Calculated properties

Within r2SCAN, Ta5Mo2 (space group C2/m) is found to have a stiffness coefficient c44 of 59.0 GPa, a stiffness coefficient c55 of 86.6 GPa, a stiffness coefficient c66 of 75.0 GPa, a stiffness coefficient c15 of 2.4 GPa, a stiffness coefficient c25 of -0.9 GPa and a stiffness coefficient c35 of 10.8 GPa.

Within r2SCAN, phoenicochroite (basic lead chromate) is found to have a 6s-projected electron count per Pb site in the occupied bands of 1.8, a DOS-weighted average of E − E_VBM over occupied Pb 6s states of -5.38 eV, a 6p-projected electron count per Pb site in the occupied bands of 0.9, a DOS-weighted average of E − E_VBM over occupied Pb 6p states of -2.85 eV, a 3d-projected electron count per Cr site in the occupied bands of 3.9 and a DOS-weighted average of E − E_VBM over occupied Cr 3d states of -4.42 eV.

Ca4Ru6O19 (space group I23) was studied in HSE06, where its calculated VBM–CBM gap equals 1.78 eV.

Within r2SCAN, Cs2Ni2US4 (space group C2/m) is found to have a d_NN(Ni–S) of 2.29 Å, a d_NN(U–S) of 2.69 Å and a d_NN(Cs–S) of 3.44 Å.

Within r2SCAN, barium cyanate (space group R-3c) is found to have a 2p-projected electron count per N site in the occupied bands of 3.9 and a DOS-weighted average of E − E_VBM over occupied N 2p states of -2.76 eV.

TiTa2O6 (space group C2/m) was studied in r2SCAN+U, where its average atomic basin volume of titanium from Bader analysis equals 8.9 Å3, its average atomic basin volume of tantalum from Bader analysis equals 9.4 Å3 and its average atomic basin volume of oxygen from Bader analysis equals 12.9 Å3.

CaNbSi2O7 (space group C2) was studied in r2SCAN, where its average atomic basin volume of calcium from Bader analysis equals 12.0 Å3, its average atomic basin volume of niobium from Bader analysis equals 10.8 Å3, its average atomic basin volume of silicon from Bader analysis equals 2.8 Å3 and its average atomic basin volume of oxygen from Bader analysis equals 15.0 Å3.

GdCu2 (space group Imma) was studied in r2SCAN, where its largest local spin moment inside an integration sphere equals 7.12 μB.